Computed values

single Rh interstitial in amorphous SiO₂ containing one OH group for every six Si atoms, charge state 0, ground-state site in each structural model, averaged over models | PBEsol on r²SCAN geometries (remark: not checked against measurements; the glass is a bond-switching model) | solution energy relative to bulk Rh 3.89 eV | E_sol (ref. free Rh atom) -2.78 eV
titanium (P6₃/mmc), Os at a substitutional site | RPBE on r²SCAN geometries (remark: not checked against measurements) | solution energy of Os relative to bulk Os -0.32 eV
Ni₂Al₃ (P3̄m1), Ca-for-Ni substitution, chemical-potential range limited by precipitation of the pure elements or by vacancies forming spontaneously, without other compounds as competing phases | optB86b-vdW on r²SCAN geometries (remark: not checked against measurements) | dissolution energy of Ca from bulk Ca (Ni-rich) 4.42 eV | dissolution energy of Ca from bulk Ca (Al-rich) 2.88 eV
TiAlN₂ (I4₁/amd), Re in an interstitial position, atomically ordered alloy | r²SCAN (remark: not checked against measurements) | solution energy of Re relative to bulk Re 11.31 eV
Ti₂CN (I4₁/amd), Pd in an interstitial position, atomically ordered alloy | PBEsol on r²SCAN geometries (remark: not checked against measurements; it pushes an atom of N off its site) | solution energy of Pd relative to bulk Pd 7.66 eV
RhAl (Pm-3m), Ta on Rh's site | RPBE on r²SCAN geometries (remark: not checked against measurements) | Ta impurity formation energy, referenced to bulk Ta and bulk Rh 3.25 eV
titanium carbide (Fm3̄m), Rh-for-Ti substitution | PBEsol on r²SCAN geometries (remark: not checked against measurements) | Rh impurity formation energy, referenced to bulk Rh and bulk Ti 3.69 eV
molybdenum phosphide (P6̄m2), Mn-for-Mo substitution, chemical-potential range limited by precipitation of the pure elements or by vacancies forming spontaneously, without other compounds as competing phases | optB86b-vdW on r²SCAN geometries (remark: not checked against measurements) | dissolution energy of Mn from bulk Mn (Mo-rich) 0.89 eV | dissolution energy of Mn from bulk Mn (P-rich) -0.48 eV